Calculated properties

HfSnSe4 (space group P-3m1) by rev-vdW-DF2 -> calculated band gap E_g 0.31 eV
B4SbAsP2 (space group Pm, #6) by evGW0@r2SCAN -> calculated band gap E_g 1.05 eV
C6H6In2F2O4 (space group P-1) by rVV10 -> calculated band gap E_g 3.23 eV
Nb4Mo3Ni2 intermetallic (space group P-3m1, #164) by DFT-PBEsol -> calculated band gap E_g 0.00 eV